1. copper on Al sites in the RuAl(110) / Ta-terminated WC-type TaN(0001) coincidence interface, substitutional at the Al site under greatest compression, 1.51 nm² per solute, 6:10 supercell matching, rotation 24.7°, in-plane strain in TaN of 1.6% and -0.5%: r2SCAN (remark: not checked against measurements; an idealized interface, with no sites tried inside the TaN) segregation energy from a substitutional site in bulk RuAl (negative if bound) -0.14 eV